rhombohedral Sr3VAsO8 (space group No. 160) by PBEsol (remark: doubtful: the cell and its end members may not have kept one structure) → energy of mixing from Sr3V2O8 and Sr3As2O8 in the R-3m structure -0.409 meV/atom